crystal & case & method & remark & result \\
\hline
gaseous NiCl2(thf) & name: dichloro(tetrahydrofuran)nickel & binary-encounter-Bethe (BEB) theory on Hartree-Fock orbitals with an ωB97M-V threshold & not checked against measurements; Hartree-Fock's electronic state may differ from DFT's & electron-impact ionization rate coefficient (Maxwellian electrons, kT = 2 eV) 3e-16 m³/s; electron-impact ionization rate coefficient (Maxwellian electrons, kT = 3 eV) 2.9e-15 m³/s; electron-impact ionization rate coefficient (Maxwellian electrons, kT = 5 eV) 2.2e-14 m³/s; electron-impact ionization rate coefficient (Maxwellian electrons, kT = 10 eV) 1.2e-13 m³/s \\
the gas-phase reaction Sb(NH2)3 → Sb(NH2)2 + NH2 & - & a collision-limit estimate on ωB97M-V//PBE0-D3(BJ) & not checked against measurements & log10 of an upper bound on the high-pressure rate constant in s⁻¹ (200 °C) -13.2; log10 of an upper bound on the high-pressure rate constant in s⁻¹ (300 °C) -7.7; log10 of an upper bound on the high-pressure rate constant in s⁻¹ (400 °C) -3.9 \\